DFT results

HISS + one-dimensional multiphonon theory with HSE06 coupling run on wurtzite AlN [P6_3mc], Ti incorporated on the Al sublattice, total magnetic moment 1 μB for q = 0 and 2 μB for q = -1 (remark: such values missed their lab check badly, and real capture can be far faster) finished: σn (direct multiphonon, 300 K, q = 0) = 3.5e-17 cm²
HSE06 + one-dimensional multiphonon theory run on monoclinic HfO2 [P21/c], Ti on Hf's site next to a vacancy of O, on the O site with 3 Hf neighbours at a mean 2.08 Å, net spin 2 μB at charge 0 and 1 μB at charge -1, in a metastable form at charge -1 (remark: such values missed their lab check badly, and real capture can be far faster) finished: σn (direct multiphonon, 300 K, q = 0) = 2.2e-16 cm², σn (direct multiphonon, 150 K, q = 0) = 2.6e-16 cm², σn (direct multiphonon, 450 K, q = 0) = 2e-16 cm², nonradiative electron capture coefficient at 300 K, direct multiphonon emission, for a center initially in charge state 0 = 2e-09 cm³/s, apparent activation energy for thermally activated electron capture, from σn(T) near 300 K, capture at charge 0 = -0.01 eV
DD-r²SCAN + one-dimensional multiphonon theory with HSE06 coupling run on wurtzite GaN [P6_3mc], Li-O pair (Li_Ga–O_N), total magnetic moment 2 μB for q = +1 and 1 μB for q = 0 (remark: the carrier changes its orbital on the way; from an extrapolated curve; such values missed their lab check badly, and real capture can be far faster) finished: direct NMP hole capture cross section, 300 K, charge state 0 = 2.2e-15 cm²
HISS + one-dimensional multiphonon theory with HSE06 coupling run on diamond cubic Si [Fd-3m], Au-Se pair (Au_Si–Se_Si), total magnetic moment 2 μB for q = +1 and 1 μB for q = 0 (remark: the spin is unsure; from an extrapolated curve; such values missed their lab check badly, and real capture can be far faster) finished: direct NMP hole capture cross section, 300 K, charge state 0 = 5.8e-19 cm²
HSE06 + one-dimensional multiphonon theory run on rutile SnO2 [P42/mnm], C on O's site, net spin 0 μB at charge 0 and 1 μB at charge -1 (remark: one charge is never the lowest (negative U); a lower electronic state was found; other routes probably dominate; such values missed their lab check badly, and real capture can be far faster) finished: σn (direct multiphonon, 300 K, q = 0) = 2.4e-19 cm², σn (direct multiphonon, 150 K, q = 0) = 4e-19 cm², σn (direct multiphonon, 450 K, q = 0) = 1.7e-19 cm², nonradiative electron capture coefficient at 300 K, direct multiphonon emission, for a center initially in charge state 0 = 6e-12 cm³/s, apparent activation energy for thermally activated electron capture, from σn(T) near 300 K, capture at charge 0 = -0.02 eV, direct NMP hole capture cross section, 300 K, charge state -1 = 1.5e-18 cm²
DD-r²SCAN + one-dimensional multiphonon theory with HSE06 coupling run on 4H-CSi [P6_3mc], S-C pair (S_C–C_i), at the h site of C, total magnetic moment 0 μ_B for q = +2 and 1 μ_B for q = +1 (remark: it has rearranged away from the named sites; the pair isn't bound at some charges; the carrier changes its orbital on the way; such values missed their lab check badly, and real capture can be far faster) finished: direct NMP hole capture cross section, 300 K, charge state +1 = 5.7e-20 cm²
r²SCAN + one-dimensional multiphonon theory with HSE06 coupling run on anatase O2Ti [I4_1/amd], Mn incorporated on the Ti sublattice, total magnetic moment 3 μB for q = 0 and 4 μB for q = -1 (remark: other routes probably dominate; such values missed their lab check badly, and real capture can be far faster) finished: σn (direct multiphonon, 300 K, q = 0) = 1.7e-20 cm²
r²SCAN + one-dimensional multiphonon theory with HSE06 coupling run on B4 OZn, Mg-vacancy pair (Mg_Zn–V_O), total magnetic moment 0 μB for q = +2 and 1 μB for q = +1 (remark: one charge is never the lowest (negative U); the pair isn't bound at some charges; from an extrapolated curve; such values missed their lab check badly, and real capture can be far faster) finished: σn (direct multiphonon, 300 K, q = +2) = 4.3e-14 cm²
DD-r²SCAN + one-dimensional multiphonon theory with HSE06 coupling run on cubic AsGa, Be-vacancy pair (Be_Ga–V_Ga), spin magnetic moments of 3 and 2 μB in charge states -1 and -2, respectively, metastable in charge state -1 (remark: the spin is unsure; the pair isn't bound at some charges; from an extrapolated curve; near or past the s-wave limit, so it only shows fast capture; such values missed their lab check badly, and real capture can be far faster) finished: direct NMP hole capture cross section, 300 K, charge state -2 = 2.6e-14 cm²
HSE06 + one-dimensional multiphonon theory run on MgO [Fm-3m], Hg on Mg's site, net spin 1 μB at charge -1 and 0 μB at charge -2 (remark: such values missed their lab check badly, and real capture can be far faster) finished: σn (direct multiphonon, 300 K, q = -1) = 6.2e-16 cm², σn (direct multiphonon, 150 K, q = -1) = 1.7e-16 cm², σn (direct multiphonon, 450 K, q = -1) = 1.1e-15 cm², nonradiative electron capture coefficient at 300 K, direct multiphonon emission, for a center initially in charge state -1 = 1.2e-08 cm³/s, apparent activation energy for thermally activated electron capture, from σn(T) near 300 K, capture at charge -1 = 0.04 eV